First-principles data

According to DFT-r2SCAN, an extra C atom in amorphous Ta50C25N25 (in one cell, at the highest saddle of the easiest endless path, with nearby atoms N 1.92, Ta 2.10, Ta 2.16, Ta 2.18, Ta 2.33 Å away) (remark: a learned potential made the glass) has an imaginary local-mode frequency of C with the host fixed, lowest of three of 372 cm^-1, a C local vibrational mode (LVM) frequency (middle of three, fixed host) of 512 cm^-1 and a ν_max of the three C modes (host fixed) of 724 cm^-1.
At the DD-PBE0 on HSE06 geometries level, a C–Mg defect pair (C(Si)–Mg(Si)) in 4H-silicon carbide (4H polytype, charge -1, spin 1/2, on the quasi-cubic site of Si and the quasi-cubic site of Si, about C1 symmetry, nucleus: C with 1 C at 1.67 Å and 3 Si at 1.92 to 1.94 Å, 2.5 Å from the atom with the most spin) shows an isotropic ¹³C hyperfine coupling constant of 35.8 MHz, a ¹³C anisotropic hyperfine parameter b (A∥ = a + 2b) of 7.97 MHz and a net unpaired spin inside the atomic Voronoi polyhedron of 0.070 electrons.
According to ωB97M-V//r2SCAN+rVV10, the reaction Hf(dmae)2* + F* + Hdmae(g) → Hf(dmae)3* + HF(g) (dmae = 2-dimethylaminoethoxide) at a top Hf atom (originally bonded to 6 F) on HfF4(100) (1.52 nm² cell) (remark: not checked against measurements; a state may be metastable) has a reaction energy of ligand uptake of -0.02 eV.
According to r2SCAN ΔSCF on r2SCAN+rVV10 geometries, a surface Hf atom (bonded to 6 O, and to N of the adsorbate; 2.0 Å below the adsorbate-free surface's top heavy atom) beside intact adsorbed SiH2(NMe2)2 on (-111)-oriented monoclinic HfO2 after surface hydroxylation (2.3 × 10¹⁴ terminal and 2.3 × 10¹⁴ bridging OH groups/cm²) (surface coverage 0.76 nm⁻²) (remark: its lab check passed, but had no case like this; a bond of the surface opens; less sure for a transition metal in a compound) has a XPS chemical shift of Hf 4f7/2 from the substrate component of 0.37 eV, a Hf 4f7/2 CLS in the initial-state approximation, relative to the substrate peak of 0.37 eV and a Hf 4f7/2 final-state shift vs. the substrate line of 0.00 eV.
At the r2SCAN+rVV10 level, a ferroelectric Pca2_1 Hf0.5Zr0.5O2(001) film sandwiched between Ta-terminated TaN(111) electrodes under short-circuit conditions (8 cation planes thick, ordered alloy, rock-salt TaN strained to fit the film, abrupt single-domain model, polarization counted from cubic fluorite, with 1/2 O removed for each outermost cation at its top interface, at the top electrode) (remark: this method missed its lab check; an electrode reconstructed; includes any change in the interface's bonding) shows an electron barrier change ΔΦn upon polarization switching (away from the electrode minus toward it) of 0.71 eV and an effective screening length λ of 0.058 Å.
At the ωB97X-D3(BJ) level, the gas-phase protolysis InF3 + CH3SH → In(CH3S)F2 + HF shows an In–F bond distance (reacting bond, first reactant) of 1.92 Å, a BO_Mayer(In–F) of the reacting bond in reactant 1 of 0.91, a q(In) (Hirshfeld, reactant 1) of 0.99 e, a H–S interatomic distance for the bond undergoing reaction in the second reactant of 1.34 Å and a H-S Mayer BO (reacting bond, reactant 2) of 0.98.
According to r2SCAN molecular dynamics, the recoil ejection of Cu from the surface of Cu(100), with half a layer of Cl in fourfold hollows (c(2×2)) (kick along the outward normal to the Cu atom, which has 8 Cu-Cu and 2 Cu-Cl bonds to the surface and lies 1.66 Å below the highest atom, 1.01 nm² cell at 0 K, one trajectory after a recoil of 6.634 eV, the departing fragment being the kicked atoms with any ligands that hung on them, less any that have broken away) has a maximum decelerating force on the outgoing fragment of 3.03 eV/Å and a Δz of the departing fragment at the maximum restoring force of 5.40 Å.
At the DFT-HSE06 level, Os at the Ti position in tetragonal STO (I4/mcm) (charge -1, spin 1/2, about C4h symmetry, nucleus: O with 2 Ti at 1.94 to 1.98 Å and 2 Sr at 2.67 to 2.70 Å, 4.26 Å from the atom with the most spin, mean of 4 alike) (remark: some of the distortion may be the host's own) shows a principal component of A(¹⁷O) with the smallest absolute value of 0.02 MHz, an intermediate-magnitude principal value of the ¹⁷O hyperfine tensor of 0.05 MHz, a ¹⁷O A-tensor eigenvalue of largest magnitude of -1.68 MHz and a core-polarisation term of the isotropic ¹⁷O HFCC of 0.29 MHz.